## metallic rhodium in Fm$\bar{3}$m, random distribution of I on the Rh sublattice, c = 2.9/100 per lattice site
r2SCAN on PBEsol geometries results
electronic density of states at the Fermi energy, N(E$_F$): 1.2 states/(eV atom)

## MoO$_2$Br$_2$ + PH$_3$ → MoO$_2$(PH$_2$)Br + HBr (gas-phase protonolysis)
CCSD(T)//ωB97X-D3(BJ) results
remark: the same calculation in ωB97M-V missed its lab check on activation energies; its basis overbinds saddles with such heavy atoms, so the barrier is probably too low
enthalpy of activation at 298 K (singlet pathway, from separated reactants): 117.1 kJ/mol

## one Au adatom at the triangular-microfaceted B step of the Ir(111) surface
PBEsol results
remark: the same calculation in r2SCAN+rVV10 missed its lab check on barriers
upper-terrace diffusion barrier (hopping): 0.177 eV
hopping activation energy along the base of the step: 0.547 eV
barrier for adatom descent by rolling over the step edge, from the upper-edge site: 0.269 eV
Ehrlich–Schwoebel barrier for hopping (step-descent saddle energy minus terrace saddle energy): -0.070 eV

## cobalt monosilicide in P2$_1$3, anti-site disordering, degree of long-range order 0.90 on a scale from 0 (random) to 1 (ordered), ferromagnetic initial guess
PBEsol results
estimated relative weight of Co states in the Fermi-level PDOS: 95 %
estimated relative weight of Si states in the Fermi-level PDOS: 5 %

## beta-trisilicon tetranitride in P6$_3$/m, Tc dopant on a Si site (Tc$_{Si}$), charge +1, spin 1, about Cs symmetry, nucleus: Si with 4 N at 1.71 to 1.75 Å, 2.95 Å from the atom with the most spin
r2SCAN on HSE06 geometries results
net spin within the atom's Voronoi cell: 0.011 electrons

## free-standing (101) slab of polar orthorhombic (Pca21) Hf$_{0.5}$Zr$_{0.5}$O$_2$ with 8 cation layers, c as the polar axis, Hf layers alternating with Zr layers, each surface carrying 3 adsorbed NH$_3$ per 37 Å²
r2SCAN+rVV10 results
remark: not checked against measurements; it may have no barrier to the lower form; only metastable
layer-averaged cation Bader charge (cation layer 7, numbered from the positive face of the polarisation): 2.66 e
layer-averaged cation Bader charge (cation layer 8, numbered from the positive face of the polarisation): 2.63 e

## capacitor at V = 0 (film: wurtzite Al$_{0.67}$Sc$_{0.33}$N (0001), both electrodes: TiN (111) with Ti termination), 8 cation planes thick, ordered alloy with zigzag chains of the rarer cation, rock-salt TiN strained to fit the film, abrupt single-domain model, with 1/3 N removed and 1/3 O added for each outermost cation at its top interface
RPBE on r2SCAN+rVV10 geometries results
remark: not checked against measurements; the electrode is strained by up to 5.6%
Φ$_{Bn}$(P↑) − Φ$_{Bn}$(P↓), averaged over both interfaces: -0.35 eV
energy of the up-polarized state relative to the down-polarized state: -0.60 J/m2

## alpha-cristobalite SiO$_2$ (101) surface carrying 4.9 × 10¹⁴ single silanols/cm², band of the Si-O stretch of OH bonded to Hf and Si (mixed with the torsion of OH bonded to Si; 2 modes per cell) at the reacting site before the step Hf-O-H* + ZrCl4 → Hf-O-ZrCl3* + HCl (earlier: HfCl4 binds at O-H and loses Cl as HCl, then H2O replaces the grafted group's Cl with OH, releasing HCl (three times)), cell area 1.6 nm²
r2SCAN+rVV10 results
remark: such values missed their lab check in r2SCAN+rVV10
lowest harmonic frequency in the band: 839 1/cm
highest harmonic normal-mode frequency within the band: 857 1/cm
ν̃_harm (E ⊥ surface): 855 1/cm
harmonic IR band position for light polarized parallel to the surface: 842 1/cm

## the reaction ZrHCl3* → ZrCl3* + H* on Al-terminated D023-ZrAl3(110)
rev-vdW-DF2 results
d(Zr–H) at the transition state for the bond being cleaved: 2.72 Å
transition-state imaginary-mode wavenumber with immobile slab atoms, sign dropped: 270 1/cm
net atomic Bader charges summed over the adsorbate in the transition state: -1.25 e
ΔZPE‡ (forward): -0.05 eV

## m-zirconium oxide, C at an interstitial site (C$_{i}$), total magnetization (μB): 1 for q = -1, 0 for q = -2, metastable minimum for q = -1
HSE06 + one-dimensional multiphonon theory results
remark: one charge is never the lowest (negative U); depends on where the coupling is taken; such values missed their lab check badly, and real capture can be far faster
direct nonradiative multiphonon electron capture cross section at T = 300 K, initial charge state -1: 9.5e-19 cm²
direct nonradiative multiphonon electron capture cross section at T = 150 K, initial charge state -1: 8.3e-20 cm²
direct nonradiative multiphonon electron capture cross section at T = 450 K, initial charge state -1: 4.7e-18 cm²
nonradiative electron capture coefficient at 300 K, direct multiphonon emission, for a center initially in charge state -1: 6.3e-12 cm³/s
E$_σ$ for electron capture near 300 K, initial charge state q = -1: 0.10 eV

## (001)-oriented anatase TiO$_2$ after surface hydroxylation (4.7 × 10¹⁴ terminal OH groups/cm²), N atom (in C9H24N3Ti; bonded to 2 C and Ti; one of 3 alike) of the adsorbed product of the step O-H* + Ti(NEtMe)4 → O-Ti(NEtMe)3* + HNEtMe, adsorbed at an areal density of 0.78/nm²
r2SCAN ΔSCF on r2SCAN+rVV10 geometries results
remark: its lab check passed, but had no case like this; the real surface's full reconstruction is left out; the product may have lower forms
N 1s binding energy (referenced to the vacuum level of the adsorbate-free surface, calibrated to one measured line): 402.85 eV

## a Ga vacancy near the interface of SiO2 on GaN(1-100), 4.3 Å into the GaN from interface 2, at a site bonded to 4 N
HSE06 results
remark: one site in one model; this method missed its lab check
isotropic N-14 hyperfine coupling constant of the atom with the largest spin density, charge state 0: 12.2 MHz

## gaseous ZrF4(PH3), name: tetrafluoro(phosphine)zirconium
r2SCAN-D4//ωB97X-D3(BJ) results
remark: not checked against measurements; another form is lower in this method
adiabatic electron affinity (anion is a weakly bound complex of fragments): 0.37 eV
vertical photodetachment energy of the anion (loosely associated fragments): 2.02 eV

## the aqueous cleavage of the Si-Si bond of SiF2-Si on an edge of a ten-atom cage cut from silicon and capped with H, as on a (100) face (a cluster model of silicon) by NH2O⁻, 3 further explicit waters, etchant at 1 mol/L, associative path
ωB97M-V/C-PCM//B3LYP-D4 results
remark: this method missed its lab check; in ωB97M-V/SMD it lies below a neighboring minimum, so is no barrier from that side
ΔG(separated reactants → H-transfer TS3) at 25 °C: -33.9 kJ/mol

## capacitor at V = 0 (film: wurtzite Ga$_{0.67}$Sc$_{0.33}$N (0001), both electrodes: ZrN (111) with Zr termination), 8 cation planes thick, ordered alloy with zigzag chains of the rarer cation, rock-salt ZrN strained to fit the film, single domain, at the interface that the polarization points away from
r2SCAN+rVV10 results
remark: not checked against measurements; an interface reacted
distance between the film's outermost cation plane and the first electrode plane: 2.38 Å
vertical buckling in the electrode's terminating layer at the interface: 0.01 Å
electrode Bader charge (half nearest the interface): 7.38 e/nm²
average net Bader charge of the outermost N in the film: -1.80 e
Δz$_{max}$ of the film's N beyond its outermost cations: 0.78 Å

## reaction Mo(CO)4* → Mo(CO)3* + CO* on Mo/Si-terminated tetragonal MoSi2(110)
optB88-vdW//rev-vdW-DF2 results
remark: this method puts whole depositions too far uphill; a ligand is bound by another atom than usual
reaction energy for separately adsorbed reactants and products: -0.07 eV

## monoclinic hafnium dioxide in P2$_1$/c, Sc–Ta defect pair (Sc$_{Hf}$–Ta$_{Hf}$), charge +1, spin 1/2, about C1 symmetry, nucleus: Hf with 7 O at 2.04 to 2.24 Å, 2.24 Å from the atom with the most spin
PBEsol on HSE06 geometries results
remark: the isotropic part lacks core polarization
Hf-177 isotropic HFCC: -10.7 MHz
¹⁷⁷Hf dipolar HFC A$_{dip}$ (A∥ = A$_{iso}$ + 2A_dip): -0.35 MHz

## gas-phase protolysis SiCl(CH3)3 + CH3C(O)OH → SiCl(CH3)2(OC(CH3)(O)) + CH4
ωB97M-V//ωB97X-D3(BJ) results
remark: this method missed its lab check on activation energies
enthalpy of activation at 298 K (singlet pathway, from separated reactants): 142.2 kJ/mol

## amorphous In-Ga-Zn oxide (In:Ga:Zn = 3:2:1), In atom (with a share of the trapped electrons; neighbours O at 2.15, 2.25 and 2.32 Å; nearest metal Ga at 2.67 Å; 3.34 Å from the defect) at interstitial H (charge -1; as a hydroxyl; nearest metals Ga at 2.4 Å, Ga at 2.5 Å, In at 2.6 Å, In at 2.9 Å and Ga at 3.3 Å)
r²SCAN results
remark: a learned potential made the glass; metals trap two of the electrons, and in HSE06 such forms are almost never as stable as charge +1
increase in s-electron count within the atomic sphere relative to the same atom without the defect: 0.27

## niobium(IV) carbide in Fm$\bar{3}$m, Mn at an interstitial site (Mn$_{i}$)
RPBE on r2SCAN geometries results
remark: not checked against measurements; the ideal crystal is unstable in this method
Mn defect formation energy (reference: elemental bulk Mn): 4.73 eV

## elemental silicon, Au–Li defect pair (Au$_{Si}$–Li$_{i}$), charge 0, spin 1, about C3v symmetry, nucleus: Li with 9 Si at 2.47 to 2.76 Å and 1 Au at 2.48 Å, part of the defect, 2.48 Å from the atom with the most spin
PBEsol on HSE06 geometries results
remark: the ground state is unsure
⁷Li isotropic hyperfine coupling constant: -0.67 MHz
axial component b of the ⁷Li hyperfine tensor (A∥ = A$_{iso}$ + 2b): 0.13 MHz
⁷Li quadrupolar coupling constant C$_Q$: 0.13 MHz
net spin within the atom's Voronoi cell: 0.031 electrons

## WOF$_4$ + H$_2$O$_2$ → WO(OOH)F$_3$ + HF (gas-phase protonolysis)
r2SCAN-D4//ωB97X-D3(BJ) results
remark: the same calculation in ωB97M-V missed its lab check on transition metals' reaction enthalpies
enthalpy of reaction at 298 K: 9.2 kJ/mol

## clean (11$\bar{2}$0) GaN, reaction PH3(g) → PH2* + H* (dissociative adsorption; PH2 goes to the Ga atom and H to the N atom) at two bonded surface atoms (bare Ga and bare N), 1.14 nm² supercell
RPBE//r2SCAN+rVV10 results
remark: not checked against measurements
adsorption energy E$_{ads}$ of the reactant (negative = exothermic): -0.36 eV
reaction energy ΔE (separated reactants → product): -0.98 eV

## h-BN in P63/mmc, N on B's site next to a vacancy of B, at the measured lattice, charge 0, spin 1/2, about Cs symmetry, nucleus: N with 2 B at 1.39 Å, with the most spin
DD-PBE0 on HSE06 geometries results
a$_{iso}$(¹⁴N): 108 MHz
¹⁴N dipolar HFCC A$_{dip}$ (A∥ = A$_{iso}$ + 2A_dip): 25.1 MHz
C$_Q$(¹⁴N): 1.34 MHz
net spin within the atom's Voronoi cell: 0.510 electrons